Simulation summary

| Compound | Space group | Case | Theory | Remark | Result |
|---|---|---|---|---|---|
| MnSiO4 | Cmmm | - | PET-OMat-S (machine-learned potential) | not the ground state | lowest optical phonon at the zone centre (negative if imaginary) 131.6 cm⁻¹ |
| ZrSi3C2Ge2 | P3m1, trigonal | external pressure of 4 GPa | r²SCAN+rVV10 | - | theoretical band gap 0.00 eV |